Calculated properties

Formula; Symmetry; Functional; Result
CoNi2B; Cmcm; r²SCAN; "shear modulus 90.2 GPa; Young's modulus 240 GPa; Poisson ratio 0.33; density 8.40 g/cm³; hydrostatic bulk modulus 232 GPa; universal anisotropy index 1.4"
MnNi6Zn; P-6m2; r²SCAN; volume 11.1 Å³ per atom
La3BiO7; Cmcm; r²SCAN; "shear modulus 62.1 GPa; Young's modulus 159 GPa; Poisson ratio 0.28; density 7.09 g/cm³; hydrostatic bulk modulus 116 GPa; universal anisotropy index 0.32"
ZnNiCr4S8; F-43m; r²SCAN; "site moments (Ni) -1.32 μB; site moments (Cr) 2.73 μB"
Ag2Au8In3; C2/m; r²SCAN; "nearest neighbours (Au–In) 2.75 Å; nearest neighbours (Au–Au) 2.77 Å; nearest neighbours (Ag–Au) 2.78 Å"
Ti2Ag; Cmcm; r²SCAN; "field gradient Vzz (Ag) 2.43 ×10²¹ V/m²; field gradient's asymmetry (Ag) 0.12"
BaVF4; Cmcm; r2SCAN+U; volume 15.2 Å³ per atom
TaNbCrFe; F-43m; r²SCAN; "states at the Fermi level per eV per atom of its element (Ta 5d) 0.22; states at the Fermi level per eV per atom of its element (Nb 4d) 0.26; states at the Fermi level per eV per atom of its element (Cr 3d) 0.41; states at the Fermi level per eV per atom of its element (Fe 3d) 0.40"
SrIr2GaSi; P4/nmm; r²SCAN; "quadrupole coupling size (Ga) 7.48 MHz; highest NQR line (Ga) 3.74 MHz; field gradient Vzz (Si) -1.98 ×10²¹ V/m²; field gradient's asymmetry (Si) 0.00"
KNiIrBr6; P312; r2SCAN+U+rVV10; "site moments (Ni) 1.64 μB; site moments (Br) 0.04 μB"
CeHg4Pb; P6/mmm; r²SCAN; calculated band gap 0.00 eV
ordered Ba0.625Sr0.375; Pmm2; r²SCAN; "elastic constant (C44) 6.0 GPa; elastic constant (C55) 5.5 GPa; elastic constant (C66) 6.0 GPa"
ordered Ba0.5Ca0.5IrN; P-4m2; r²SCAN; "reflectance (450 nm) 40 %; reflectance (550 nm) 37 %; reflectance (633 nm) 58 %; reflectance (650 nm) 59 %"
AgZnIn4; P4/mmm; r²SCAN; "mean Bader charge (Ag) -0.57 e; mean Bader charge (Zn) -0.27 e; mean Bader charge (In) 0.21 e"
MgGaF5; Immm; HSE; calculated band gap 8.07 eV
MgInSn2; P4/mmm; r²SCAN; "plasma frequency 8.36 eV; rms Fermi velocity 12.9 ×10⁵ m/s; resistivity times mean free path 9.63 ×10⁻¹⁶ Ω m²; lowest plasma frequency 7.57 eV; highest plasma frequency 8.73 eV; resistivity times mean free path along best axis 9.06 ×10⁻¹⁶ Ω m²"
C30H16N4; P-1; r2SCAN+rVV10; "electrons per atom (filled shells, C 2p) 2.8; band centre from the valence band top (filled shells, C 2p) -5.21 eV; electrons per atom (filled shells, H 1s) 0.7; band centre from the valence band top (filled shells, H 1s) -6.09 eV; electrons per atom (filled shells, N 2p) 3.5; band centre from the valence band top (filled shells, N 2p) -3.94 eV"
Hf2AgZn2; P4/mbm; r²SCAN; "shear modulus 61.6 GPa; Young's modulus 159 GPa; Poisson ratio 0.29; density 11.1 g/cm³; hydrostatic bulk modulus 125 GPa; universal anisotropy index 1.3"
Pr2PtO4; Cmce; r²SCAN; volume 15.0 Å³ per atom
warwickite-type CoFeO(BO3); -; r2SCAN+U shifted to the HSE06 gap; "refractive index at 589 nm (along a) 2.17; refractive index at 589 nm (along b) 2.11; refractive index at 589 nm (along c) 2.13"
TiNbGaN; P-6m2; r²SCAN; "mean Bader charge (Ti) 1.48 e; mean Bader charge (Nb) 1.12 e; mean Bader charge (Ga) -0.79 e; mean Bader charge (N) -1.80 e"
Sr2Sn3O8; C2/m; r²SCAN; "mean Bader basin volume (Sr) 18.1 Å³; mean Bader basin volume (Sn) 10.3 Å³; mean Bader basin volume (O) 15.9 Å³"
Ti3Co2Ag; P4/mmm; r²SCAN; "permittivity at 633 nm (ε1) 2.6; permittivity at 633 nm (ε2) 16"
Cs4Bi2MnCl12; R-3m; r2SCAN+U+rVV10; "gap slope with pressure -74.0 meV/GPa; calculated gap slope with log volume 1.50 eV; log moment slope with log volume 0.00; hydrostatic bulk modulus 20.3 GPa"
V4ZnC2As; P-6m2; r²SCAN; "shear modulus 120 GPa; Young's modulus 296 GPa; Poisson ratio 0.23; density 6.45 g/cm³; hydrostatic bulk modulus 182 GPa; universal anisotropy index 0.14"
Pd8AuGa2; Immm; r²SCAN; "electrons per atom (filled shells, Pd 4d) 9.3; band centre from the Fermi level (filled shells, Pd 4d) -2.47 eV; electrons per atom (filled shells, Au 5d) 9.7; band centre from the Fermi level (filled shells, Au 5d) -4.22 eV; electrons per atom (filled shells, Ga 4s) 1.1; band centre from the Fermi level (filled shells, Ga 4s) -7.01 eV"
BaSr2GeI8; P2/m; r2SCAN+rVV10; "nearest neighbours (Ge–I) 3.00 Å; nearest neighbours (Sr–I) 3.26 Å; nearest neighbours (Ba–I) 3.38 Å"
β-BaB4O7; -; r²SCAN; "bulk over shear modulus 1.37; longitudinal sound speed 8.69 km/s; transverse sound speed 5.28 km/s; mean sound speed 5.84 km/s; Debye temperature 839 K; minimum lattice thermal conductivity 2.5 W/(m K)"
YAg7Al5; Imm2; r²SCAN; "absorption of a small sphere in water (400 to 700 nm) 14 μm²/μm³; absorption of a small sphere in water (700 to 1350 nm) 4.1 μm²/μm³"
Ba8RhP3Br4; R-3m; r2SCAN + SOC; r2SCAN gap with the coupling 1.70 eV
Rb3CeBi3S8; R-3m; HSE; "calculated least direct gap 2.19 eV; calculated band gap with spin-orbit coupling 1.94 eV; calculated least direct gap with spin-orbit coupling 2.05 eV"
Ca2CuAuP2; P-6m2; r²SCAN; states at Fermi level with spin-orbit coupling 0.08 per eV per atom